Calculated properties

Within HSE06, Co_Ga in GaN (charge +1, spin 5/2, about C3v symmetry, nucleus: N with 1 Co at 1.91 Å and 3 Ga at 1.98 to 1.99 Å, 1.91 Å from the atom with the most spin, mean of 3 alike) is found to have a ¹⁴N Fermi contact hyperfine constant of 7.06 MHz, a ¹⁴N anisotropic hyperfine constant b (A∥ = a + 2b) of 2.01 MHz, a ¹⁴N nuclear quadrupole coupling constant of 0.36 MHz, an EFG asymmetry parameter η of 0.08, a site spin magnetisation (Voronoi-cell integration) of 0.361 electrons and a net s-electron spin within the atom's projector augmented-wave sphere of 0.016 electrons.
Within r²SCAN on HSE06 geometries, Sb_N in AlN (charge +3, spin 3/2, about C3v symmetry, nucleus: N with 4 Al at 1.83 to 1.92 Å, 3.17 Å from the atom with the most spin, mean of 6 alike) (remark: the ground state is unsure; in a test radical the isotropic part was over 25% off the all-electron value) is found to have a ¹⁴N Fermi contact hyperfine constant of 4.14 MHz and a ¹⁴N anisotropic hyperfine constant b (A∥ = a + 2b) of 1.63 MHz.
Ga on Sn's site next to N on O's site in rutile SnO2 [P42/mnm] (charge -1, spin 1/2, about C2v symmetry, nucleus: N with 1 Ga at 2.03 Å and 2 Sn at 2.11 Å, part of the defect and with the most spin) was studied in PBEsol on HSE06 geometries, where its ¹⁴N Fermi contact hyperfine constant equals 23.3 MHz, its ¹⁴N anisotropic hyperfine constant b (A∥ = a + 2b) equals 38.2 MHz, its ¹⁴N nuclear quadrupole coupling constant equals 3.63 MHz and its site spin magnetisation (Voronoi-cell integration) equals 0.874 electrons.
Agᵢ in beta-Si₃N₄ (charge 0, spin 1/2, about C3h symmetry, nucleus: N with 3 Si at 1.75 to 1.77 Å and 1 Ag at 2.53 Å, 2.53 Å from the atom with the most spin, mean of 3 alike) was studied in r²SCAN on HSE06 geometries (remark: in a test radical the isotropic part was over 25% off the all-electron value), where its ¹⁴N Fermi contact hyperfine constant equals 15.5 MHz and its ¹⁴N anisotropic hyperfine constant b (A∥ = a + 2b) equals 3.05 MHz.
Within HSE06, Cr_B in cubic BN (charge 0, spin 3/2, about C2v symmetry, nucleus: N with 3 B at 1.49 to 1.53 Å and 1 Cr at 1.81 Å, 1.81 Å from the atom with the most spin, mean of 2 alike) is found to have a ¹⁴N Fermi contact hyperfine constant of -1.40 MHz, a ¹⁴N anisotropic hyperfine constant b (A∥ = a + 2b) of 1.10 MHz, a ¹⁴N nuclear quadrupole coupling constant of -2.53 MHz, an EFG asymmetry parameter η of 0.11, a site spin magnetisation (Voronoi-cell integration) of 0.052 electrons and a net s-electron spin within the atom's projector augmented-wave sphere of -0.002 electrons.
N_O–Zr_La in A-type La₂O₃ (charge +3, spin 1/2, on the O site with 4 La at a mean 2.39 Å, about C1 symmetry, nucleus: N with 1 O at 1.36 Å, 1 Zr at 2.25 Å and 3 La at 2.57 to 3.26 Å, part of the defect and with the most spin) was studied in r²SCAN on HSE06 geometries (remark: in a test radical the isotropic part was over 25% off the all-electron value), where its ¹⁴N Fermi contact hyperfine constant equals 44.1 MHz and its ¹⁴N anisotropic hyperfine constant b (A∥ = a + 2b) equals 34.1 MHz.
Within r²SCAN on HSE06 geometries, Ga on Hf's site next to N on O's site in HfZrO4 [Pc] (polar orthorhombic phase, Hf and Zr in alternate (001) planes, charge +1, spin 1/2, on the O site with 2 Hf and 1 Zr at a mean 2.11 Å, about C1 symmetry, nucleus: N with 1 O at 1.38 Å, 1 Ga at 1.92 Å and 1 Zr at 2.40 Å, part of the defect and with the most spin) (remark: in a test radical the isotropic part was over 25% off the all-electron value) is found to have a ¹⁴N Fermi contact hyperfine constant of 61.3 MHz and a ¹⁴N anisotropic hyperfine constant b (A∥ = a + 2b) of 41.7 MHz.
N_O–N_O in MgO (charge +3, spin 1/2, about C2v symmetry, nucleus: N with 1 N at 1.19 Å and 4 Mg at 1.98 to 2.51 Å, part of the defect, 1.19 Å from the atom with the most spin) was studied in r²SCAN on HSE06 geometries (remark: in a test radical the isotropic part was over 25% off the all-electron value), where its ¹⁴N Fermi contact hyperfine constant equals 15.1 MHz and its ¹⁴N anisotropic hyperfine constant b (A∥ = a + 2b) equals 25.5 MHz.
N_O–N_O in ZnGaInO₄ [P2/m] (Ga and Zn ordered in rows, charge +2, spin 1, on the O site with 2 Ga and 2 Zn at a mean 1.99 Å and the O site with 3 In and 1 Zn at a mean 2.12 Å, about C1 symmetry, nucleus: N with 1 N at 1.29 Å, 1 Zn at 2.01 Å and 1 In at 2.22 Å, part of the defect and with the most spin) was studied in DD-PBE0 on HSE06 geometries (remark: the ground state is unsure), where its ¹⁴N Fermi contact hyperfine constant equals 17.1 MHz, its ¹⁴N anisotropic hyperfine constant b (A∥ = a + 2b) equals -13.3 MHz, its ¹⁴N nuclear quadrupole coupling constant equals 0.81 MHz and its site spin magnetisation (Voronoi-cell integration) equals 0.965 electrons.
Ga_As–N_As in GaAs (charge 0, spin 1, about Cs symmetry, nucleus: N with 4 Ga at 2.04 to 2.06 Å, part of the defect, 3.96 Å from the atom with the most spin) was studied in DD-PBE0 on HSE06 geometries (remark: the ground state is unsure), where its ¹⁴N Fermi contact hyperfine constant equals -0.59 MHz, its ¹⁴N anisotropic hyperfine constant b (A∥ = a + 2b) equals -0.10 MHz, its ¹⁴N nuclear quadrupole coupling constant equals -0.50 MHz and its site spin magnetisation (Voronoi-cell integration) equals -0.002 electrons.
Within PBEsol on HSE06 geometries, F_O–N_O in alpha-Al₂O₃ (charge -1, spin 1/2, about C1 symmetry, nucleus: N with 4 Al at 1.83 to 1.90 Å, part of the defect, 3.24 Å from the atom with the most spin) (remark: this charge is never the stable one) is found to have a ¹⁴N Fermi contact hyperfine constant of 13.6 MHz, a ¹⁴N anisotropic hyperfine constant b (A∥ = a + 2b) of 0.60 MHz, a ¹⁴N nuclear quadrupole coupling constant of -0.60 MHz and a site spin magnetisation (Voronoi-cell integration) of 0.020 electrons.
Within PBEsol on HSE06 geometries, Ti_Hf–Nᵢ in monoclinic HfO₂ (charge 0, spin 1/2, about C1 symmetry, nucleus: N with 1 O at 1.32 Å, 1 Ti at 2.04 Å and 2 Hf at 2.24 to 2.45 Å, part of the defect and with the most spin) (remark: this charge is never the stable one) is found to have a ¹⁴N Fermi contact hyperfine constant of 9.66 MHz, a ¹⁴N anisotropic hyperfine constant b (A∥ = a + 2b) of 25.0 MHz, a ¹⁴N nuclear quadrupole coupling constant of -3.95 MHz and a site spin magnetisation (Voronoi-cell integration) of 0.490 electrons.
N on Ge's site next to Si on Ge's site in diamond-cubic Ge [Fd-3m] (at the measured lattice, charge 0, spin 1/2, about Cs symmetry, nucleus: N with 1 Si at 1.80 Å and 2 Ge at 1.99 to 2.00 Å, part of the defect, 3.02 Å from the atom with the most spin) was studied in PBEsol on HSE06 geometries, where its ¹⁴N Fermi contact hyperfine constant equals 40.2 MHz, its ¹⁴N anisotropic hyperfine constant b (A∥ = a + 2b) equals 1.83 MHz, its ¹⁴N nuclear quadrupole coupling constant equals -3.22 MHz and its site spin magnetisation (Voronoi-cell integration) equals 0.069 electrons.
Within r²SCAN on HSE06 geometries, N_O–Y_Hf in zircon-type HfSiO₄ (charge 0, spin 1, about Cs symmetry, nucleus: N with 1 Si at 1.77 Å, 1 Hf at 2.23 Å and 1 Y at 2.68 Å, part of the defect and with the most spin) (remark: in a test radical the isotropic part was over 25% off the all-electron value) is found to have a ¹⁴N Fermi contact hyperfine constant of 44.0 MHz and a ¹⁴N anisotropic hyperfine constant b (A∥ = a + 2b) of -20.4 MHz.